Computed values

Crystal, Space group, Case, Method, Result
rock-salt ScSe, Fm-3m, at: L, "r2SCAN+rVV10, harmonic", "lowest optical phonon at Γ (negative if imaginary) by r2SCAN 244 cm⁻¹; highest phonon at Γ without the LO shift by r2SCAN 244 cm⁻¹; lowest phonon among the waves that double the cell (negative if imaginary) by r2SCAN 55 cm⁻¹; most imaginary phonon (negative, or 0 if there is none) by r2SCAN 0 cm⁻¹; top of the phonon spectrum by r2SCAN 246 cm⁻¹; mean phonon frequency by r2SCAN 158 cm⁻¹"
AcN, P6_3mc, -, "r2SCAN, harmonic", "lowest optical phonon at Γ (negative if imaginary) by r2SCAN 65 cm⁻¹; highest phonon at Γ without the LO shift by r2SCAN 391 cm⁻¹; lowest phonon among the waves that double the cell (negative if imaginary) by r2SCAN 44 cm⁻¹; most imaginary phonon (negative, or 0 if there is none) by r2SCAN 0 cm⁻¹; highest phonon by r2SCAN 495 cm⁻¹; mean phonon frequency by r2SCAN 221 cm⁻¹"
Cd4KP3, R-3m, -, "r2SCAN, harmonic", "lowest optical phonon at Γ (negative if imaginary) by r2SCAN 42 cm⁻¹; highest phonon at Γ without the LO shift by r2SCAN 270 cm⁻¹; lowest phonon among the waves that double the cell (negative if imaginary) by r2SCAN 2 cm⁻¹; most imaginary phonon (negative, or 0 if there is none) by r2SCAN -22 cm⁻¹; highest phonon by r2SCAN 304 cm⁻¹"
Ti11Li4B6O12, P2_1/m, -, "r2SCAN, harmonic", "lowest optical phonon at Γ (negative if imaginary) by r2SCAN -41 cm⁻¹; highest phonon at Γ without the LO shift by r2SCAN 1019 cm⁻¹; lowest phonon among the waves that double the cell (negative if imaginary) by r2SCAN -152 cm⁻¹; most imaginary phonon (negative, or 0 if there is none) by r2SCAN -152 cm⁻¹; top of the phonon spectrum by r2SCAN 1019 cm⁻¹"